At the PBEsol+U level, Cu4I3Br (space group P-43m, no. 215) (remark: doubtful: it includes the strain energy of another functional's geometry) shows a ΔE_mix vs. F-43m CuI and F-43m CuBr of 6.892 meV/atom.